Within r²SCAN, Zr3Pt [Pm-3n] is found to have a volume of 20 Å³/atom.
Within r²SCAN, tetragonal Ti2ON [I4_1/amd, tetragonal] is found to have a ρ_calc of 5.42 g/cm³, an E_compound − E_competing phases of 103 meV per atom, a cohesive energy E_c of 6.52 eV/atom and a density of states at the Fermi level of 0.63 per eV per atom.
hexagonal hafnium oxysulfide [P6_3mc, hexagonal] was studied in r2SCAN+rVV10, where its calculated band-gap energy equals 2.3 eV.
Within r²SCAN, hexagonal AlBe3Ta2 [P6_3/mmc, hexagonal] is found to have a calculated band-gap energy of 0.0 eV.
Within r2SCAN+rVV10, tetragonal Pt4CsSb2 [I4/mmm, tetragonal] is found to have a volume of 28 Å³/atom.
Within r2SCAN+U, monoclinic FeMnF5 [C2, monoclinic] is found to have a magnetic moment of 0.0 μB/atom.
orthorhombic AlYCa2O5 [Ima2, orthorhombic] was studied in r²SCAN, where its enthalpy of formation equals -3.4 eV/atom.
Within r2SCAN+U, rhombohedral MnAgF3 [R3m, rhombohedral] is found to have an enthalpy of formation of -2.2 eV/atom.
Within r2SCAN+U, tetragonal MoKF6 [P4_2/mcm, tetragonal] (remark: the magnetic order is undecided) is found to have a maximum local magnetic moment of 0.53 Bohr magnetons, a saturation magnetisation μ_0M_s of 0.09 T and an energy change from FM to the most stable non-FM ordering of 0.0 meV per magnetic atom.
Within HSE, orthorhombic InGe2I4Cl [Fmm2, orthorhombic] is found to have a calculated smallest valence-to-conduction band separation at the same k-point of 1.68 eV.
Within r²SCAN, tetragonal WVYPbO8 [I-4, tetragonal] is found to have a volume of 13 Å³/atom.
hexagonal BeMn3V3Si2 [P-62m, hexagonal] was studied in r²SCAN, where its maximum local magnetic moment equals 2.92 Bohr magnetons, its saturation magnetisation μ_0M_s equals 0.00 T and its magnitude of the spin polarization at the Fermi level equals 0.0 %.
Within r²SCAN, orthorhombic WOsLiO6 [Cmmm, orthorhombic] is found to have a magnetic moment of 0.0 μB/atom.
Within r²SCAN, cubic FeScH3 [Pm-3m, cubic] is found to have a ρ_calc of 4.52 g/cm³, an E_compound − E_competing phases of 87 meV per atom, a cohesive energy E_c of 3.53 eV/atom and a density of states at the Fermi level of 0.03 per eV per atom.
Within r2SCAN+U, monoclinic VNiLiF7 [C2, monoclinic] is found to have a ρ_calc of 3.77 g/cm³.
monoclinic Mn3LiAsTe2 [P2_1/m, monoclinic] was studied in r²SCAN, where its maximum local magnetic moment equals 4.11 Bohr magnetons, its saturation magnetisation μ_0M_s equals 0.00 T and its energy change from FM to the most stable non-FM ordering equals -365 meV per magnetic atom.
In the lab, Fe2TiO4 (ulvöspinel, Fd-3m) shows a density of 4.78 g/cm³. Within r²SCAN, inverse spinel iron orthotitanate [Imma, orthorhombic] is found to have a ρ_calc of 4.89 g/cm³ and a cohesive energy E_c of 5.77 eV/atom.
Within HSE, rhombohedral PbTl2Sb2Te5 [R3m, rhombohedral] is found to have a calculated band-gap energy of 0.4 eV.
cubic Co2Ta3Si [Fd-3m, cubic] was studied in r²SCAN, where its volume equals 14 Å³/atom.
Gd2NiSb4 [P-4m2] was studied in r2SCAN+rVV10, from the Fermi surface, where its ⟨ω_p⟩ equals 3.59 eV.
Within r²SCAN, tetragonal Al2TiLi [P4/mmm, tetragonal] is found to have an enthalpy of formation of -0.3 eV/atom.
hexagonal Rh3LaSi2 [P6/mmm, hexagonal] was studied in r²SCAN, where its magnetic moment equals 0.0 μB/atom.
CsTl4F5 [I-4] was studied in r²SCAN, where its volume equals 23 Å³/atom.
Within HSEsol, monoclinic SrLi2As2 [C2/m, monoclinic] is found to have a calculated smallest valence-to-conduction band separation at the same k-point of 0.36 eV, a ρ_calc of 3.96 g/cm³ and an E_compound − E_competing phases of 45 meV per atom.
Within HSE, KP2O5F [P1] is found to have a calculated smallest valence-to-conduction band separation at the same k-point of 7.01 eV.
Within r2SCAN+U, cubic Co4B6O13 [I-43m, cubic] is found to have a ρ_calc of 4.02 g/cm³ and an E_compound − E_competing phases of -38 meV per atom.
Within r2SCAN+rVV10, tetragonal Cu2KSb2 [I4/mmm, tetragonal] is found to have a volume of 23 Å³/atom.
Within r2SCAN+rVV10, SrNi4Sn2 [I4/mcm] is found to have an enthalpy of formation of -0.3 eV/atom.
Sc2Ir5Pt [P4/mmm] was studied in r²SCAN, where its ρ_calc equals 17.08 g/cm³, its E_compound − E_competing phases equals 8 meV per atom, its cohesive energy E_c equals 6.90 eV/atom and its density of states at the Fermi level equals 0.99 per eV per atom.
cubic AlZnPd2 [Fm-3m, cubic] was studied in r²SCAN, where its enthalpy of formation equals -0.7 eV/atom.
CeRhTl5 [P4/mmm] was studied in r²SCAN, where its volume equals 26 Å³/atom.
TiMnP [Pnma] was studied in r²SCAN, where its ρ_calc equals 5.73 g/cm³, its E_compound − E_competing phases equals -90 meV per atom, its cohesive energy E_c equals 4.83 eV/atom and its density of states at the Fermi level equals 0.21 per eV per atom.